Compound	Symmetry	Method	Result
Y2GeO5	Pnma	r²SCAN	rms displacement of Y along the a axis at 298 K 0.066 Å; RMS atomic displacement (Y, b axis, 298 K) 0.059 Å; rms vibrational amplitude of yttrium in the c direction at 298 K 0.066 Å; rms displacement of Ge along the a axis at 298 K 0.057 Å; RMS atomic displacement (Ge, b axis, 298 K) 0.062 Å; rms vibrational amplitude of germanium in the c direction at 298 K 0.056 Å
CeRbS2	R-3m	r2SCAN+rVV10	rms vibrational amplitude of rubidium in the c direction at 298 K 0.112 Å; square root of the mean-square displacement (MSD) of Rb along an axis normal to c at 298 K 0.132 Å; rms vibrational amplitude of cerium in the c direction at 298 K 0.100 Å; square root of the mean-square displacement (MSD) of Ce along an axis normal to c at 298 K 0.080 Å; rms vibrational amplitude of sulfur in the c direction at 298 K 0.101 Å; square root of the mean-square displacement (MSD) of S along an axis normal to c at 298 K 0.095 Å
Cs3Sr2USe6	C2/m	r2SCAN+rVV10	rms displacement of Cs along the a axis at 298 K 0.160 Å; RMS atomic displacement (Cs, b axis, 298 K) 0.152 Å; rms vibrational amplitude of cesium in the c direction at 298 K 0.134 Å; rms displacement of Sr along the a axis at 298 K 0.103 Å; RMS atomic displacement (Sr, b axis, 298 K) 0.103 Å; rms vibrational amplitude of strontium in the c direction at 298 K 0.119 Å
Ca2YBiO6	R3	r²SCAN	rms vibrational amplitude of oxygen in the c direction at 298 K 0.091 Å; square root of the mean-square displacement (MSD) of O along an axis normal to c at 298 K 0.083 Å
simmonsite (AlLiNa2F6)	-	r²SCAN	rms displacement of Na along the a axis at 298 K 0.119 Å; RMS atomic displacement (Na, b axis, 298 K) 0.120 Å; rms vibrational amplitude of sodium in the c direction at 298 K 0.124 Å; rms displacement of Li along the a axis at 298 K 0.122 Å; RMS atomic displacement (Li, b axis, 298 K) 0.122 Å; rms vibrational amplitude of lithium in the c direction at 298 K 0.117 Å
MoRb2O2S2	C2/c	r2SCAN+rVV10	rms displacement of O along the a axis at 298 K 0.165 Å; RMS atomic displacement (O, b axis, 298 K) 0.155 Å; rms vibrational amplitude of oxygen in the c direction at 298 K 0.157 Å; rms displacement of S along the a axis at 298 K 0.176 Å; RMS atomic displacement (S, b axis, 298 K) 0.144 Å; rms vibrational amplitude of sulfur in the c direction at 298 K 0.142 Å
PrPS	Pnma	r²SCAN	rms displacement of S along the a axis at 298 K 0.079 Å; RMS atomic displacement (S, b axis, 298 K) 0.075 Å; rms vibrational amplitude of sulfur in the c direction at 298 K 0.085 Å
CoCuYBaO5	P4mm	r2SCAN+U	rms vibrational amplitude of cobalt in the c direction at 298 K 0.071 Å; square root of the mean-square displacement (MSD) of Co along an axis normal to c at 298 K 0.063 Å; rms vibrational amplitude of oxygen in the c direction at 298 K 0.097 Å; square root of the mean-square displacement (MSD) of O along an axis normal to c at 298 K 0.079 Å
BaB2S6	Cmce	r²SCAN	rms displacement of S along the a axis at 298 K 0.113 Å; RMS atomic displacement (S, b axis, 298 K) 0.111 Å; rms vibrational amplitude of sulfur in the c direction at 298 K 0.125 Å
In2NiBiO6	R3	r2SCAN+U	rms vibrational amplitude of oxygen in the c direction at 298 K 0.089 Å; square root of the mean-square displacement (MSD) of O along an axis normal to c at 298 K 0.084 Å
MoV3S8	Cm	r2SCAN+rVV10	rms displacement of V along the a axis at 298 K 0.095 Å; RMS atomic displacement (V, b axis, 298 K) 0.066 Å; rms vibrational amplitude of vanadium in the c direction at 298 K 0.066 Å; rms displacement of Mo along the a axis at 298 K 0.087 Å; RMS atomic displacement (Mo, b axis, 298 K) 0.062 Å; rms vibrational amplitude of molybdenum in the c direction at 298 K 0.064 Å
Al3O3N	Pnma	r²SCAN	rms displacement of Al along the a axis at 298 K 0.054 Å; RMS atomic displacement (Al, b axis, 298 K) 0.055 Å; rms vibrational amplitude of aluminum in the c direction at 298 K 0.055 Å; rms displacement of O along the a axis at 298 K 0.059 Å; RMS atomic displacement (O, b axis, 298 K) 0.058 Å; rms vibrational amplitude of oxygen in the c direction at 298 K 0.059 Å
Ga2Ag2SeS3	C2	r²SCAN	rms displacement of Ag along the a axis at 298 K 0.175 Å; RMS atomic displacement (Ag, b axis, 298 K) 0.180 Å; rms vibrational amplitude of silver in the c direction at 298 K 0.158 Å; rms displacement of Ga along the a axis at 298 K 0.107 Å; RMS atomic displacement (Ga, b axis, 298 K) 0.108 Å; rms vibrational amplitude of gallium in the c direction at 298 K 0.108 Å
Cs2KRhC6N6	P21/c	r²SCAN	rms displacement of Cs along the a axis at 298 K 0.214 Å; RMS atomic displacement (Cs, b axis, 298 K) 0.190 Å; rms vibrational amplitude of cesium in the c direction at 298 K 0.233 Å; rms displacement of K along the a axis at 298 K 0.179 Å; RMS atomic displacement (K, b axis, 298 K) 0.163 Å; rms vibrational amplitude of potassium in the c direction at 298 K 0.176 Å
SmOF	Pnma	r²SCAN	rms displacement of F along the a axis at 298 K 0.111 Å; RMS atomic displacement (F, b axis, 298 K) 0.125 Å; rms vibrational amplitude of fluorine in the c direction at 298 K 0.106 Å
AgLaCaF6	P3	r²SCAN	rms vibrational amplitude of silver in the c direction at 298 K 0.464 Å; square root of the mean-square displacement (MSD) of Ag along an axis normal to c at 298 K 0.100 Å; rms vibrational amplitude of calcium in the c direction at 298 K 0.085 Å; square root of the mean-square displacement (MSD) of Ca along an axis normal to c at 298 K 0.094 Å; rms vibrational amplitude of lanthanum in the c direction at 298 K 0.069 Å; square root of the mean-square displacement (MSD) of La along an axis normal to c at 298 K 0.082 Å
AlBa3S4Cl	Pnma	r2SCAN+rVV10	rms displacement of Ba along the a axis at 298 K 0.111 Å; RMS atomic displacement (Ba, b axis, 298 K) 0.100 Å; rms vibrational amplitude of barium in the c direction at 298 K 0.115 Å; rms displacement of Al along the a axis at 298 K 0.097 Å; RMS atomic displacement (Al, b axis, 298 K) 0.086 Å; rms vibrational amplitude of aluminum in the c direction at 298 K 0.091 Å
α-Cr2CaO4	-	r2SCAN+U	rms displacement of O along the a axis at 298 K 0.068 Å; RMS atomic displacement (O, b axis, 298 K) 0.070 Å; rms vibrational amplitude of oxygen in the c direction at 298 K 0.066 Å
Sr6TeSe3S2	C2/m	r2SCAN+rVV10	rms displacement of Se along the a axis at 298 K 0.096 Å; RMS atomic displacement (Se, b axis, 298 K) 0.096 Å; rms vibrational amplitude of selenium in the c direction at 298 K 0.096 Å; rms displacement of S along the a axis at 298 K 0.097 Å; RMS atomic displacement (S, b axis, 298 K) 0.099 Å; rms vibrational amplitude of sulfur in the c direction at 298 K 0.100 Å
Sn2PdSr2O8	C2/m	r²SCAN	rms displacement of Sn along the a axis at 298 K 0.074 Å; RMS atomic displacement (Sn, b axis, 298 K) 0.060 Å; rms vibrational amplitude of tin in the c direction at 298 K 0.067 Å; rms displacement of O along the a axis at 298 K 0.084 Å; RMS atomic displacement (O, b axis, 298 K) 0.081 Å; rms vibrational amplitude of oxygen in the c direction at 298 K 0.085 Å
MgSr2BaSi2O8	P-3m1	r²SCAN	rms vibrational amplitude of barium in the c direction at 298 K 0.066 Å; square root of the mean-square displacement (MSD) of Ba along an axis normal to c at 298 K 0.106 Å; rms vibrational amplitude of strontium in the c direction at 298 K 0.068 Å; square root of the mean-square displacement (MSD) of Sr along an axis normal to c at 298 K 0.082 Å; rms vibrational amplitude of magnesium in the c direction at 298 K 0.072 Å; square root of the mean-square displacement (MSD) of Mg along an axis normal to c at 298 K 0.069 Å
Dy3NiGaSe7	P63	r²SCAN	rms vibrational amplitude of dysprosium in the c direction at 298 K 0.097 Å; square root of the mean-square displacement (MSD) of Dy along an axis normal to c at 298 K 0.101 Å; rms vibrational amplitude of nickel in the c direction at 298 K 0.104 Å; square root of the mean-square displacement (MSD) of Ni along an axis normal to c at 298 K 0.101 Å; rms vibrational amplitude of gallium in the c direction at 298 K 0.085 Å; square root of the mean-square displacement (MSD) of Ga along an axis normal to c at 298 K 0.099 Å
BaPbGeO4	P212121	r²SCAN	rms displacement of Ba along the a axis at 298 K 0.098 Å; RMS atomic displacement (Ba, b axis, 298 K) 0.089 Å; rms vibrational amplitude of barium in the c direction at 298 K 0.098 Å; rms displacement of Pb along the a axis at 298 K 0.109 Å; RMS atomic displacement (Pb, b axis, 298 K) 0.108 Å; rms vibrational amplitude of lead in the c direction at 298 K 0.108 Å
Sn5Ir6B2	P-62m	r²SCAN	rms vibrational amplitude of iridium in the c direction at 298 K 0.058 Å; square root of the mean-square displacement (MSD) of Ir along an axis normal to c at 298 K 0.067 Å; rms vibrational amplitude of tin in the c direction at 298 K 0.077 Å; square root of the mean-square displacement (MSD) of Sn along an axis normal to c at 298 K 0.066 Å; rms vibrational amplitude of boron in the c direction at 298 K 0.069 Å; square root of the mean-square displacement (MSD) of B along an axis normal to c at 298 K 0.075 Å
SnZnY	P63/mmc	r²SCAN	rms vibrational amplitude of yttrium in the c direction at 298 K 0.085 Å; square root of the mean-square displacement (MSD) of Y along an axis normal to c at 298 K 0.087 Å; rms vibrational amplitude of zinc in the c direction at 298 K 0.124 Å; square root of the mean-square displacement (MSD) of Zn along an axis normal to c at 298 K 0.085 Å; rms vibrational amplitude of tin in the c direction at 298 K 0.089 Å; square root of the mean-square displacement (MSD) of Sn along an axis normal to c at 298 K 0.078 Å
β-CuNa2P2O7	-	r²SCAN	rms displacement of P along the a axis at 298 K 0.086 Å; RMS atomic displacement (P, b axis, 298 K) 0.084 Å; rms vibrational amplitude of phosphorus in the c direction at 298 K 0.090 Å; rms displacement of O along the a axis at 298 K 0.108 Å; RMS atomic displacement (O, b axis, 298 K) 0.118 Å; rms vibrational amplitude of oxygen in the c direction at 298 K 0.122 Å
Fe2BaSe3	Pm	r2SCAN+rVV10	rms displacement of Ba along the a axis at 298 K 0.177 Å; RMS atomic displacement (Ba, b axis, 298 K) 0.118 Å; rms vibrational amplitude of barium in the c direction at 298 K 0.146 Å; rms displacement of Fe along the a axis at 298 K 0.114 Å; RMS atomic displacement (Fe, b axis, 298 K) 0.095 Å; rms vibrational amplitude of iron in the c direction at 298 K 0.115 Å
Ca2BN2F	Pnma	r²SCAN	rms displacement of N along the a axis at 298 K 0.097 Å; RMS atomic displacement (N, b axis, 298 K) 0.103 Å; rms vibrational amplitude of nitrogen in the c direction at 298 K 0.092 Å; rms displacement of F along the a axis at 298 K 0.098 Å; RMS atomic displacement (F, b axis, 298 K) 0.100 Å; rms vibrational amplitude of fluorine in the c direction at 298 K 0.106 Å
CsI3	Pnma	r2SCAN+rVV10	rms displacement of Cs along the a axis at 298 K 0.218 Å; RMS atomic displacement (Cs, b axis, 298 K) 0.195 Å; rms vibrational amplitude of cesium in the c direction at 298 K 0.234 Å; rms displacement of I along the a axis at 298 K 0.205 Å; RMS atomic displacement (I, b axis, 298 K) 0.201 Å; rms vibrational amplitude of iodine in the c direction at 298 K 0.210 Å
NiCuSb2	P-3m1	r²SCAN	rms vibrational amplitude of nickel in the c direction at 298 K 0.081 Å; square root of the mean-square displacement (MSD) of Ni along an axis normal to c at 298 K 0.087 Å; rms vibrational amplitude of copper in the c direction at 298 K 0.082 Å; square root of the mean-square displacement (MSD) of Cu along an axis normal to c at 298 K 0.112 Å; rms vibrational amplitude of antimony in the c direction at 298 K 0.086 Å; square root of the mean-square displacement (MSD) of Sb along an axis normal to c at 298 K 0.081 Å
ZrLaBaN3	P21/m	r²SCAN	rms displacement of Zr along the a axis at 298 K 0.073 Å; RMS atomic displacement (Zr, b axis, 298 K) 0.063 Å; rms vibrational amplitude of zirconium in the c direction at 298 K 0.064 Å; rms displacement of N along the a axis at 298 K 0.086 Å; RMS atomic displacement (N, b axis, 298 K) 0.099 Å; rms vibrational amplitude of nitrogen in the c direction at 298 K 0.094 Å
KPO3NH3	P21/c	r²SCAN	rms displacement of H along the a axis at 298 K 0.162 Å; RMS atomic displacement (H, b axis, 298 K) 0.162 Å; rms vibrational amplitude of hydrogen in the c direction at 298 K 0.164 Å